First-principles data

At the r2SCAN+D4 level, AuGeTe in Pbcn shows a net magnetic moment μ of 0.00 μB per atom.
According to r2SCAN, Zn₃LaGe in I4mm has a net magnetic moment μ of 0.00 μB per atom.
At the r2SCAN level, Cu₂GeSe₄ in I-42m shows a ΔEf of -0.22 eV/atom.
At the r2SCAN level, a (111)-oriented surface of WTiB in Cmcm shows a surface energy of 3.13 J m-2.
According to r2SCAN, IrLa₄O₇ in C2/m has a theoretical density of 7.66 g cm⁻³, a signed distance to the hull of all other phases (positive above) of 60 meV per atom, a cohesive energy Ec of 6.71 eV/atom and a total density of states (TDOS) at EF of 0.17 per eV per atom.
At the derived from HSE06, and from a hydrogen-like model (on r2SCAN+rVV10's band mass), and from the study of a defect (r2SCAN+rVV10, against HSE06's band edges) level, In_Cd in Cd₃Te₂S in P3m1 shows a formation energy ΔEf of the ionised In impurity at EF = EC of 0.22 eV.
According to r2SCAN+rVV10, a (0001)-oriented surface of Sb₄S₃ in R-3m has a surface energy of 0.18 J m-2.
At the r2SCAN+rVV10 level, a (01-15)-oriented surface of Y₄As₃ in R-3m shows a WF of 3.27 eV.